La2CoPd3Ge4 (P4mm) | r²SCAN | La 5d projected DOS at the Fermi level (states/eV per La atom): 0.76 | La 4f projected DOS at the Fermi level (states/eV per La atom): 0.084 | Co 3d projected DOS at the Fermi level (states/eV per Co atom): 1.03 | Pd 4d projected DOS at the Fermi level (states/eV per Pd atom): 0.33 | Ge 4s projected DOS at the Fermi level (states/eV per Ge atom): 0.031 | Ge 4p projected DOS at the Fermi level (states/eV per Ge atom): 0.49
orthorhombic NdSb2 (Cmce) | r²SCAN+rVV10 | Nd 5d projected DOS at the Fermi level (states/eV per Nd atom): 0.16 | Sb 5s projected DOS at the Fermi level (states/eV per Sb atom): 0.020 | Sb 5p projected DOS at the Fermi level (states/eV per Sb atom): 0.27
monoclinic Ti3TaPd (C2/m) | r²SCAN | Ti 3d projected DOS at the Fermi level (states/eV per Ti atom): 0.87 | Ta 5d projected DOS at the Fermi level (states/eV per Ta atom): 0.56 | Pd 4d projected DOS at the Fermi level (states/eV per Pd atom): 0.16
monoclinic Ni4Pd5Pt2 (C2/m) | r²SCAN | Ni 3d projected DOS at the Fermi level (states/eV per Ni atom): 0.91 | Pd 4d projected DOS at the Fermi level (states/eV per Pd atom): 0.54 | Pt 5d projected DOS at the Fermi level (states/eV per Pt atom): 0.62